We ran HSE06 on an H-occupied O vacancy in amorphous Sn-Zn oxide with Sn:Zn = 1:1 (remark: a learned potential made the glass; not checked against measurements) and found that its site-to-site variation (standard deviation) of the reaction energy per H, vacancy (q = 0) filled from H₂ gas to give the filled vacancy (q = +1), Fermi level at CBM is 0.42 eV and its site-to-site variation (standard deviation) of the reaction energy per H, vacancy (q = +2) filled from H₂ gas to give the filled vacancy (q = +1), Fermi level at CBM is 0.35 eV.